titanium(III) chloride (C2/m) by r2SCAN+U+rVV10 => shear modulus 9.8 GPa, modulus of elasticity 24.6 GPa, negative ratio of transverse to axial strain 0.26, density ρ 2.64 g/cm3, bulk modulus (K) 15.6 GPa, universal anisotropy index (5G_V/GR + KV/KR − 6) 3.6; vs experiment: TiCl3 (phase not stated): density = 2.69 g/cm³ (298 K)
CaMg3Ag (Cmmm) by r2SCAN => shear modulus 21.9 GPa, modulus of elasticity 55.5 GPa, negative ratio of transverse to axial strain 0.27, density ρ 2.99 g/cm3, bulk modulus (K) 39.6 GPa, universal anisotropy index (5G_V/GR + KV/KR − 6) 1.4
RuRh2Pt6 (C2/m) by r2SCAN => shear modulus 102 GPa, modulus of elasticity 270 GPa, negative ratio of transverse to axial strain 0.33, density ρ 18.4 g/cm3, bulk modulus (K) 259 GPa, universal anisotropy index (5G_V/GR + KV/KR − 6) 0.23
Cs2CuAuI6 (I4/mmm) by r2SCAN+rVV10 => shear modulus 7.9 GPa, modulus of elasticity 20.3 GPa, negative ratio of transverse to axial strain 0.28, density ρ 5.48 g/cm3, bulk modulus (K) 15.5 GPa, universal anisotropy index (5G_V/GR + KV/KR − 6) 0.81
C14 Laves phase ThMn2 (P6_3/mmc) by r2SCAN => shear modulus 49.0 GPa, modulus of elasticity 116 GPa, negative ratio of transverse to axial strain 0.18, density ρ 9.25 g/cm3, bulk modulus (K) 60.9 GPa, universal anisotropy index (5G_V/GR + KV/KR − 6) 0.03
NiGeO3 (Pmma) by r2SCAN+U => shear modulus 38.7 GPa, modulus of elasticity 100 GPa, negative ratio of transverse to axial strain 0.30, density ρ 5.39 g/cm3, bulk modulus (K) 59.3 GPa, universal anisotropy index (5G_V/GR + KV/KR − 6) 5.2
Sr2CeS4 (Pbam) by r2SCAN+rVV10 => shear modulus 26.1 GPa, modulus of elasticity 67.5 GPa, negative ratio of transverse to axial strain 0.29, density ρ 3.95 g/cm3, bulk modulus (K) 52.9 GPa, universal anisotropy index (5G_V/GR + KV/KR − 6) 0.25
Sr2Ag3In (Cm) by r2SCAN => shear modulus 13.6 GPa, modulus of elasticity 37.0 GPa, negative ratio of transverse to axial strain 0.36, density ρ 6.39 g/cm3, bulk modulus (K) 42.7 GPa, universal anisotropy index (5G_V/GR + KV/KR − 6) 0.98
FeScF6 (R-3) by r2SCAN+U => shear modulus 29.7 GPa, modulus of elasticity 55.3 GPa, negative ratio of transverse to axial strain -0.07, density ρ 3.18 g/cm3, bulk modulus (K) 11.1 GPa, universal anisotropy index (5G_V/GR + KV/KR − 6) 4.5
C5H6N2OS (P21/c) by r2SCAN+rVV10 => shear modulus 7.1 GPa, modulus of elasticity 18.6 GPa, negative ratio of transverse to axial strain 0.32, density ρ 1.59 g/cm3, bulk modulus (K) 14.6 GPa, universal anisotropy index (5G_V/GR + KV/KR − 6) 6.2
BaLaRh2In4 (Amm2) by r2SCAN => shear modulus 26.2 GPa, modulus of elasticity 69.1 GPa, negative ratio of transverse to axial strain 0.32, density ρ 8.04 g/cm3, bulk modulus (K) 61.1 GPa, universal anisotropy index (5G_V/GR + KV/KR − 6) 1.8
Li2MgPb (Fm-3m) by r2SCAN => shear modulus 21.4 GPa, modulus of elasticity 52.6 GPa, negative ratio of transverse to axial strain 0.23, density ρ 5.26 g/cm3, bulk modulus (K) 32.8 GPa, universal anisotropy index (5G_V/GR + KV/KR − 6) 5.6
ordered Mg0.5Zn0.5O (Pmc2_1) by r2SCAN => shear modulus 46.1 GPa, modulus of elasticity 124 GPa, negative ratio of transverse to axial strain 0.35, density ρ 4.28 g/cm3, bulk modulus (K) 136 GPa, universal anisotropy index (5G_V/GR + KV/KR − 6) 0.01
KBa2ReN4 (P2_1) by r2SCAN => shear modulus 18.2 GPa, modulus of elasticity 49.0 GPa, negative ratio of transverse to axial strain 0.34, density ρ 5.78 g/cm3, bulk modulus (K) 49.7 GPa, universal anisotropy index (5G_V/GR + KV/KR − 6) 2.1
ZrCoNiAl (F-43m) by r2SCAN => shear modulus 88.9 GPa, modulus of elasticity 225 GPa, negative ratio of transverse to axial strain 0.26, density ρ 6.89 g/cm3, bulk modulus (K) 158 GPa, universal anisotropy index (5G_V/GR + KV/KR − 6) 0.15
TiMnAl (Amm2) by r2SCAN => shear modulus 84.5 GPa, modulus of elasticity 196 GPa, negative ratio of transverse to axial strain 0.16, density ρ 4.73 g/cm3, bulk modulus (K) 96.7 GPa, universal anisotropy index (5G_V/GR + KV/KR − 6) 0.11
Bi2Pd(SeO3)4 (P2_1/c) by r2SCAN => shear modulus 21.6 GPa, modulus of elasticity 55.2 GPa, negative ratio of transverse to axial strain 0.28, density ρ 5.71 g/cm3, bulk modulus (K) 38.3 GPa, universal anisotropy index (5G_V/GR + KV/KR − 6) 1.6
Mg2Ga2SeS4 (P-3m1) by r2SCAN+rVV10 => shear modulus 26.6 GPa, modulus of elasticity 66.9 GPa, negative ratio of transverse to axial strain 0.26, density ρ 3.54 g/cm3, bulk modulus (K) 42.4 GPa, universal anisotropy index (5G_V/GR + KV/KR − 6) 1.1
Ca3Pt7B2 (R-3m) by r2SCAN => shear modulus 68.8 GPa, modulus of elasticity 180 GPa, negative ratio of transverse to axial strain 0.31, density ρ 12.7 g/cm3, bulk modulus (K) 155 GPa, universal anisotropy index (5G_V/GR + KV/KR − 6) 0.51
SrMg3Pd2 (P6/mmm) by r2SCAN => shear modulus 24.2 GPa, modulus of elasticity 63.7 GPa, negative ratio of transverse to axial strain 0.32, density ρ 4.71 g/cm3, bulk modulus (K) 57.4 GPa, universal anisotropy index (5G_V/GR + KV/KR − 6) 0.11
Ba2OTe (Cmcm) by r2SCAN+rVV10 => shear modulus 17.0 GPa, modulus of elasticity 44.5 GPa, negative ratio of transverse to axial strain 0.31, density ρ 5.24 g/cm3, bulk modulus (K) 37.5 GPa, universal anisotropy index (5G_V/GR + KV/KR − 6) 1.6
CaPd2Al (P6_3/mmc) by r2SCAN => shear modulus 32.6 GPa, modulus of elasticity 83.8 GPa, negative ratio of transverse to axial strain 0.28, density ρ 5.97 g/cm3, bulk modulus (K) 59.8 GPa, universal anisotropy index (5G_V/GR + KV/KR − 6) 0.37
InGa2Sb3 (Cc) by r2SCAN+rVV10 => shear modulus 29.9 GPa, modulus of elasticity 75.3 GPa, negative ratio of transverse to axial strain 0.26, density ρ 5.65 g/cm3, bulk modulus (K) 52.2 GPa, universal anisotropy index (5G_V/GR + KV/KR − 6) 0.48
Y2AgSi (Amm2) by r2SCAN => shear modulus 45.2 GPa, modulus of elasticity 113 GPa, negative ratio of transverse to axial strain 0.26, density ρ 5.47 g/cm3, bulk modulus (K) 77.2 GPa, universal anisotropy index (5G_V/GR + KV/KR − 6) 0.35